| Formula | Space group | Functional | Result |
|---|---|---|---|
| La6Ge2TeSe3 | C2/m, #12 | r²SCAN+rVV10 | electrons per atom (filled shells, La 5d) 2.0; electrons per atom (filled shells, La 4f) 0.2; band centre from the Fermi level (filled shells, La 4f) -2.04 eV; electrons per atom (filled shells, Ge 4s) 1.3; band centre from the Fermi level (filled shells, Ge 4s) -7.59 eV; electrons per atom (filled shells, Ge 4p) 3.0 |
| gadolinium digermanate | P1, #1 | DFT (r2SCAN) | electrons per atom (filled shells, Ge 4p) 1.0; band centre from the valence band top (filled shells, Ge 4p) -3.80 eV; electrons per atom (filled shells, O 2p) 5.0; band centre from the valence band top (filled shells, O 2p) -2.12 eV |
| WIr5Ga4 | P4/mmm, #123 | DFT (r2SCAN) | electrons per atom (filled shells, Ga 4p) 2.2; band centre from the Fermi level (filled shells, Ga 4p) -5.36 eV |
| Ti3V2Ga6 | Pmmn | DFT (r2SCAN) | electrons per atom (filled shells, Ti 3d) 3.0; band centre from the Fermi level (filled shells, Ti 3d) -1.60 eV; electrons per atom (filled shells, V 3d) 3.9; band centre from the Fermi level (filled shells, V 3d) -1.45 eV; electrons per atom (filled shells, Ga 4s) 1.1; band centre from the Fermi level (filled shells, Ga 4s) -6.61 eV |
| Pb2BrF3 | C2/m | DFT (r2SCAN) | electrons per atom (filled shells, F 2p) 5.6; band centre from the valence band top (filled shells, F 2p) -3.08 eV |
| Ba2Zn6Ge3 | P-62m | DFT (r2SCAN) | electrons per atom (filled shells, Ge 4p) 4.1; band centre from the Fermi level (filled shells, Ge 4p) -2.59 eV |
| Sc5GaS4 | I4/m, #87 | DFT (r2SCAN) | electrons per atom (filled shells, Sc 3d) 1.9; band centre from the Fermi level (filled shells, Sc 3d) -3.25 eV; electrons per atom (filled shells, Ga 4s) 1.3; band centre from the Fermi level (filled shells, Ga 4s) -6.57 eV; electrons per atom (filled shells, Ga 4p) 2.7; band centre from the Fermi level (filled shells, Ga 4p) -1.69 eV |
| Rb3HoTm2O6 | C2/m, #12 | DFT (r2SCAN) | electrons per atom (filled shells, O 2p) 5.1; band centre from the valence band top (filled shells, O 2p) -1.12 eV |
| T′-La2PdO4 | I4/mmm | DFT (r2SCAN) | electrons per atom (filled shells, La 5d) 1.2; band centre from the Fermi level (filled shells, La 5d) -2.54 eV; electrons per atom (filled shells, La 4f) 0.2; band centre from the Fermi level (filled shells, La 4f) -1.61 eV; electrons per atom (filled shells, Pd 4d) 8.5; band centre from the Fermi level (filled shells, Pd 4d) -2.47 eV |
| Sc2WC2 | C2/c, #15 | DFT (r2SCAN) | electrons per atom (filled shells, Sc 3d) 1.8; band centre from the Fermi level (filled shells, Sc 3d) -2.41 eV; electrons per atom (filled shells, W 5d) 4.7; electrons per atom (filled shells, C 2p) 3.4; band centre from the Fermi level (filled shells, C 2p) -3.77 eV |
| Pb3In2Cl8 | C2/m | r²SCAN+rVV10 | electrons per atom (filled shells, Cl 3p) 5.4; band centre from the valence band top (filled shells, Cl 3p) -2.88 eV |
| K2TlMoF6 | P2_1/c, #14 | r²SCAN+U | electrons per atom (filled shells, K 3p) 6.0; band centre from the valence band top (filled shells, K 3p) -12.53 eV; electrons per atom (filled shells, Tl 6s) 1.9; band centre from the valence band top (filled shells, Tl 6s) -3.53 eV; electrons per atom (filled shells, Tl 6p) 0.4; band centre from the valence band top (filled shells, Tl 6p) -4.57 eV |